DFT results

The neutral Va$_{\mathrm{S}}$ defect in CuSn$_2$SeS$_3$ (R$\bar{3}$m) (28-atom cell) was studied in r2SCAN meta-GGA, where its largest shift of a host atom equals 0.517 Å.
intermetallic Au$_2$Sn$_3$ (10$\bar{1}$1) (R$\bar{3}$c) (11.7 Å film) was studied in HSEsol+SOC, where its density of states within about 0.2 eV of the Fermi level equals 0.401 states/eV per atom.